compound	symmetry	theory	result
NaGd₂TaO₆	P2₁/c	DFT (r2SCAN)	per-atom electron population of the occupied O(2p) states 4.9; band center ε_2p − E_VBM of occupied O states -1.73 eV
La₃Ti₂O₄N₃	Immm	DFT (r2SCAN)	per-atom electron population of the occupied La(5d) states 1.2; band center ε_5d − E_VBM of occupied La states -3.08 eV; per-atom electron population of the occupied La(4f) states 0.2; band center ε_4f − E_VBM of occupied La states -2.01 eV; per-atom electron population of the occupied Ti(3d) states 2.1; band center ε_3d − E_VBM of occupied Ti states -3.39 eV